First-principles data

barium copper cobalt nitride (Ba₂CuCoN₂) (space group No. 57); r2SCAN meta-GGA; volume 20.1 Å³ per atom
Na4CuO3 (space group Immm); HSE06 hybrid DFT; volume 15.9 Å³ per atom
barium strontium arsenide (BaSr₅As₃) (space group No. 69); r2SCAN meta-GGA; volume 34.0 Å³ per atom
BeB2N2 (space group R-3m); r2SCAN meta-GGA; volume 6.1 Å³ per atom